Computed values

r²SCAN gives Ir3 Rh4 Zn1 [C2/m] a D(EF) of 0.73 per eV per atom. r²SCAN predicts that P2 Pd7 Te2 Zn1 [I4/mmm] has a D(EF) of 0.39 per eV per atom. r²SCAN predicts that Mg12 Nd1 [I4/mmm] has a D(EF) of 0.36 per eV per atom. r²SCAN gives Ba1 Ge2 Sn2 [I4/mmm] a D(EF) of 0.35 per eV per atom. r²SCAN gives Ti5Co6In [Cmmm] a D(EF) of 0.36 per eV per atom. r²SCAN gives Mn1 Nb4 S8 [P6_3/mmc] a D(EF) of 0.39 per eV per atom. r²SCAN gives Au1 Nb1 S2 [P6_3/mmc] a D(EF) of 0.042 per eV per atom. r²SCAN predicts that As4 Co1 Ni2 [C2/m] has a D(EF) of 0.39 per eV per atom. r²SCAN predicts that Na4 Pa1 Pu3 S8 [R-3m] has a D(EF) of 0.63 per eV per atom. r²SCAN gives Co1 Sb4 Sn1 Ti10 [I422] a D(EF) of 0.73 per eV per atom. r²SCAN predicts that Cu1 Pd1 Ti1 Zr1 [P4mm] has a D(EF) of 0.52 per eV per atom. r²SCAN predicts that B3 Mo1 [R-3m] has a D(EF) of 0.11 per eV per atom. r²SCAN gives Rh3Si2 [P-3m1] a D(EF) of 0.23 per eV per atom. r2SCAN+rVV10 gives Ag3 Sc3 Te8 Ti1 [R-3m] a D(EF) of 0.061 per eV per atom. r²SCAN gives Co3 Ga2 Mn1 V2 [Pn-3m] a D(EF) of 0.27 per eV per atom. r²SCAN predicts that Ba1 Ga1 Rh1 Zn2 [P4/mmm] has a D(EF) of 0.47 per eV per atom. r²SCAN gives Cd1 Li4 Pd1 [Cmcm] a D(EF) of 0.34 per eV per atom. r²SCAN predicts that Al4 C5 Ta2 [R-3m] has a D(EF) of 0.13 per eV per atom. r²SCAN gives MgAgZn2 [Pmmn] a D(EF) of 0.23 per eV per atom. r²SCAN gives Co2 Sb1 Y6 [Immm] a D(EF) of 0.55 per eV per atom. r2SCAN+rVV10 predicts that Po2 Se3 [C2/m] has a D(EF) of 0.30 per eV per atom. r²SCAN gives Ag2 Ba4 Pd1 [C2/m] a D(EF) of 0.60 per eV per atom. r²SCAN predicts that Ta6 Zn7 [R-3m] has a D(EF) of 0.33 per eV per atom. r²SCAN predicts that Al1 Sc8 [I4/mmm] has a D(EF) of 1.02 per eV per atom.